First-principles data

GGA-PBEsol gives Zn2BNbAs4 (I-4) an E_f of 0.10 eV atom⁻¹.